Simulation summary

a thermal average over PBEsol's bands (fitted to HSE06's, with spin-orbit coupling) gives beta-GeBr4 (remark: not converged) an electrons' conductivity mass on HSE06's bands of 1.798 mₑ.